Calculated properties

[r2SCAN meta-GGA] RhInSn [Fmmm, no. 69]: D_calc = 9.42 g/cm³, energy above the convex hull of competing phases = 33 meV/atom, cohesive energy = 4.09 eV atom⁻¹, density of states at the Fermi level = 0.38 per eV per atom